MACE-MPA-0 (machine-learned potential) predicts that orthorhombic Zn6Te5S in #23 has an atomic volume of 25.1 Å³/atom.
BLYP predicts that IrNi4 in Immm has a computed band-gap energy of 0.00 eV.
DFT (r2SCAN) gives rhombohedral KBe2BO3F2 in #167 (+2.25% shear strain between [11-20] and [0001]) a mean nearest-neighbour distance of 1.588 angstrom, a minimum first-shell distance around B of 1.370 angstrom and a maximum distance from B to its first-shell neighbors of 1.372 angstrom.
PET-MAD-S 1.6 (machine-learned potential) predicts that rhombohedral Li2CaAg2As2 in #166 (+1.5% uniaxial strain along [0001]) has an atomic volume of 19.0 Å³/atom.
DFT (PBEsol) gives ZnHgS2 in P3m1 (at 2 GPa) an atomic volume of 21.6 Å³/atom.
r2SCAN+D3(BJ) gives trigonal SiP2O6F2 in #147 (-0.75% biaxial strain in the (0001) plane) an electron band mass of 0.54 mₑ.
hybrid DFT (HSE06) gives orthorhombic Zr2Ag2Ga3Sn in #69 an atomic volume of 18.5 Å³/atom.
MS2 gives tetragonal Sc2RuFeO6 in #123 a computed band-gap energy of 0.00 eV.
GW (G0W0@HSE06) gives monoclinic Br (bromine) in #14 a computed band-gap energy of 2.98 eV.
DFT (PBEsol) predicts that rhombohedral RbK2Cu3P2 in #166 (+1.5% uniaxial strain along [11-20]) has an atomic volume of 23.1 Å³/atom.
DFT (PBEsol) gives hexagonal Au2Pb3 in #194 (+0.5% biaxial strain in the (0001) plane) an average DOS within approximately ±0.2 eV of the Fermi level of 0.502 states/eV per atom, an energy relative to the unstrained structure of 0.074 meV atom⁻¹ and a ⟨σ∥⟩ (tension positive) of 0.113 GPa.
PET-OMat-S (machine-learned potential) gives Ta6Pt7 in R-3m an elastic stiffness constant C44 of 14.28 GPa and a ν_VRH of 0.392.